Simulation summary

With vdW-DF2, we obtain for alpha-CoI2 (P-3m1) an E_form of -0.09 eV/atom. In experiments on it, the formation enthalpy is -89 kJ/mol (298 K). With rev-vdW-DF2, we obtain for tausonite (SrTiO3) an E_form of -3.37 eV/atom. Measurements on it find a formation enthalpy of -400.9 kcal/mol (298 K). With AM05, we obtain for Li2In2GeSe6 (Cc, #9) an E_form of -0.68 eV/atom. With r2SCAN0, we obtain for CaGa2O4 (Pna2_1, #33) an E_form of -2.50 eV/atom. With RPBE, we obtain for B11 TiAu (P4/nmm, #129) an E_form of -0.43 eV/atom. With r2SCAN+D4, we obtain for Cd2SnO4 (Pbam) an E_form of -1.60 eV/atom. With B3LYP, we obtain for Ni2B (I4/mcm, #140) an E_form of -0.13 eV/atom. Experimentally, Ni2B (I4/mcm) has a formation enthalpy of -63.8 kJ/mol (tetragonal, 298 K). Calculations on Sr2YTaO6 (P21/c) with r2SCAN+D3 yield an E_form of -3.52 eV/atom.